Calculated properties

At the r2SCAN level, Nd11Ir4Tl9 (space group Cmmm) shows a V/N of 26.8 Å3/atom.
At the r2SCAN level, the (041) surface of Y2Ni2In (space group Cmmm) (no spin) shows an electron work function of 3.56 eV.
According to RPBE, the (111) surface of LaY3O6 (space group Ia-3) (slab: large) has an OH adsorption energy (RPBE) of 0.76 eV.
According to r2SCAN, the (0001) surface of SmGeO (space group R-3m) has a specific surface energy of 0.99 J m-2.
According to r2SCAN+rVV10, (NO2)8Mo(AsF6)7F6 (space group P-1) has a calculated density of 3.26 g/cm^3, an energy relative to competing phases of 10 meV per atom and a cohesion energy of 3.64 eV/atom.
At the HSE06 level, Cu2ZnSiTe3S (space group P1) shows a V/N of 24.6 Å3/atom.
At the RPBE level, the (10-10) surface of delta-molybdenum mononitride (space group P63mc) shows a RPBE adsorption energy of H of -0.52 eV.
According to r2SCAN, Mn3Ru13 (space group Amm2) has a calculated band gap of 0.00 eV.
At the r2SCAN level, Ba8Sr7MoO4(O2)14 (space group P1) shows a calculated density of 4.97 g/cm^3, an energy relative to competing phases of 114 meV per atom and a cohesion energy of 4.68 eV/atom.
At the HSE06 level, Ga3AlO6 (space group P-1) shows an enthalpy of formation of -2.25 eV/atom.
According to r2SCAN, the (001) surface of Mg8Pd40BiSb7 (space group I4/mmm) has a specific surface energy of 1.36 J m-2.
According to r2SCANh, LuBi8In7O24 (space group P1) has a V/N of 14.1 Å3/atom.
At the r2SCAN level, Zn_i in HfTiN2 (space group R-3m) shows an interstitial zinc binding energy of -7.71 eV, a voltage on addition of one Zn atom of -3.86 V, a relaxation volume of one Zn interstitial of 19.6 Å³ and a net cell magnetic moment change ΔM for one added Zn atom of 0.00 Bohr magnetons.
At the r2SCAN+U level, Zn2Fe7O12 (space group I41/amd) shows a bulk modulus K of 182 GPa.
At the the study of adsorption in BEEF-vdW (on RPBE's structures) level, the (110) surface of Fe3Si (space group Fm-3m) shows a BEEF-vdW ensemble spread of the O* binding energy of 0.21 eV.
At the band alignment (HSE06, as a correction to r2SCAN+rVV10) level, the (110) surface of zincblende aluminum nitride shows a height of the HSE06 conduction band edge above the water reduction level at pH 7 of 1.70 eV, a HSE06 driving force for water oxidation at pH 7 of 1.62 eV and a lower of the HER and OER driving forces at pH 7 for the most stable facet (HSE06) of 1.62 eV.
At the r2SCAN+D4 level, HfTa2Te6 (space group C2/m) shows a calculated density of 8.43 g/cm^3, an energy relative to competing phases of 41 meV per atom and an electronic density of states at the Fermi level N(E_F) of 0.58 per eV per atom.
At the r2SCAN level, the (211) surface of V6CoSi (space group Pm-3) shows a specific surface energy of 2.66 J m-2.
At the HSE06 level, Cu2AlBSe4 (space group I-4) shows a calculated lowest direct bandgap of 2.64 eV and a calculated E_gap with SO coupling of 2.59 eV.
According to r2SCAN, bismuth tantalate (space group Pnna) has an enthalpy of formation of -2.43 eV/atom.
According to r2SCAN, the (011) surface of ZrFeIr (space group Imma) has a specific surface energy of 2.44 J m-2.
According to r2SCAN, the (110) surface of Heusler ScPd2Al (space group Fm-3m) has a ΔE_ads of undissociated CH4 at the r²SCAN level of -0.26 eV.
According to r2SCAN, InTaSe2 (space group P-6m2) has an enthalpy of formation of -0.75 eV/atom.
At the r2SCAN level, Mg6Ni16Si7 (space group Fm-3m) shows a calculated density of 6.06 g/cm^3, an energy relative to competing phases of -59 meV per atom, a cohesion energy of 4.57 eV/atom and an electronic density of states at the Fermi level N(E_F) of 0.58 per eV per atom.